Computed values

Formula, Space group, System, Method, Remark, Result, lab value
ordered NaTa0.5Nb0.5O3, Pmm2, 1/1 superlattice, SevenNet-0+D3(BJ) (machine-learned potential), -, average volume per atom 12.6 Å3/atom, -
In2PAs, P-4m2, -, BLYP, -, C44 34.04 GPa; isotropic Poisson ratio (VRH) 0.251; HV (empirical estimate) 3.973 GPa; polycrystalline longitudinal sound velocity 4.111 km s⁻¹; transverse elastic wave velocity in the polycrystal 2.370 km s⁻¹; elastic-constant Debye temperature TD 252.9 K, -
MnBi2Te4, -, "sheet, two layers, parallel, Te over Bi", PBE+D3(BJ), -, ionization energy 4.51 eV, -
ZnHg2STe2, P3m1, -, PET-MAD-S 1.6 (machine-learned potential), -, Voigt–Reuss–Hill shear modulus 13.42 GPa; Hill-averaged Young's modulus 36.63 GPa; C11 58.78 GPa; C12 35.24 GPa; C13 33.43 GPa; C33 89.09 GPa, -
WSSe, -, sheet, HSE06, -, theoretical lowest direct bandgap 2.326 eV, -
GeBiSbS4, -, atomically thin sheet, PBEsol, doubtful, electron affinity χ 5.87 eV, -
GeGaSbTe4, -, "atomically thin sheet, double layer, interlayer rotation 180°, Te at the Ga top site", rVV10, doubtful, vacuum work function 5.02 eV, -
NbNI, -, "atomically thin sheet, double layer, interlayer rotation 180°, I at the N top site", PBE+D3(BJ), -, lattice parameter a 3.350 Å; mean nearest-neighbour (NN) spacing 2.351 Å; thickness t measured between outermost atomic centres 19.98 Å; center-to-center interlayer distance 11.75 Å, -
Sr2MnWO6, Fm-3m, -, PBEsol, -, theoretical electronic band gap 0.00 eV, -
In6AsPSb4, P3m1, 2 + 2 superlattice, HSE06, -, theoretical electronic band gap 0.00 eV, -
A-type yttrium(III) oxide, -, -, PBE0@PBE, -, theoretical electronic band gap 6.72 eV, Y2O3 (Ia-3): band gap 5.6 eV (approximate value)
Al2Ga2N2PAs, Pm, 1 + 1 superlattice, PBEsol, -, density 4.321 g/cm^3; mean nearest-neighbour (NN) spacing 2.055 Å; lattice parameter a 5.903 Å; unit cell dimension b 3.496 Å; c lattice constant 6.095 Å; cell angle beta (conventional cell) 90.09 deg, -
TiHfCN, P4/mmm, -, PBEsol, -, average volume per atom 10.9 Å3/atom, -
AgIr, P4/mmm, 1/1 superlattice, TPSS, doubtful, DOS within ~0.4 eV of EF 1.355 states/eV per atom, -
ordered BaTe0.25Se0.75, Pm-3m, -, PBE+D3, doubtful: it includes the strain energy of another functional's geometry, formation energy -2.02 eV/atom, -
TiTe2, -, sheet, LDA, doubtful: it includes the strain energy of another functional's geometry, formation energy -0.63 eV/atom, -